Calculated properties

Within DFT-r2SCAN, the Mg-Fe-Rh compound MgFeRh [P4/nmm, tetragonal] is found to have an unscreened free-electron (Drude) plasma energy of 4.79 eV, a smallest eigenvalue of the unscreened plasma frequency tensor of 4.70 eV, a lowest plasmon excitation energy of 9.11 eV, a solar energy absorption of an opaque layer of 42 %, a visible light transmittance of a 10 nm film of 20 % and a width of the hyperbolic frequency range of 0.00 eV.
the V-Mo-Fe compound V4MoFe3 [Pmmm, orthorhombic] was studied in DFT-r2SCAN, where its net magnetization equals 0.28 μB per atom.
V12PtGe3 [Pmmm] was studied in DFT-r2SCAN, where its volume per atom equals 13.4 Å^3/atom.
Within DFT-r2SCAN, LaScSi4 (lanthanum scandium silicide) [Pbam, orthorhombic] is found to have a n(La 5d) per atom summed over filled states of 2.2, an occupied La 5d band centre relative to EF of -2.67 eV, a n(La 4f) per atom summed over filled states of 0.2, an occupied La 4f band centre relative to EF of -1.31 eV, a n(Sc 3d) per atom summed over filled states of 2.1 and an occupied Sc 3d band centre relative to EF of -2.13 eV.